Calculated properties

With DD-RSH-CAM, we obtain for Ir incorporated on the Si sublattice (Ir_Si) in silicon carbodiimide nitride (No. 41) a nearest-neighbour distance dNN of Ir (neighbour: N), charge -1 of 1.98 Å, an Ir off-site displacement, q = -1 of 0.43 Å, a nearest-neighbour distance dNN of Ir (neighbour: N), charge -2 of 2.04 Å, an Ir off-site displacement, q = -2 of 0.41 Å, a nearest-neighbour distance dNN of Ir (neighbour: N), charge -4 of 1.97 Å and an Ir off-site displacement, q = -4 of 1.15 Å.
With HSE, we obtain for Ir incorporated on the Ga sublattice (Ir_Ga) in GaAl7N8 (No. 8) (ordered phase of the alloy) a nearest-neighbour distance dNN of Ir (neighbour: N), charge +2 of 1.91 Å, an Ir off-site displacement, q = +2 of 0.17 Å, a nearest-neighbour distance dNN of Ir (neighbour: N), charge +1 of 1.97 Å, an Ir off-site displacement, q = +1 of 0.20 Å, a nearest-neighbour distance dNN of Ir (neighbour: N), charge 0 of 2.05 Å and an Ir off-site displacement, q = 0 of 0.12 Å.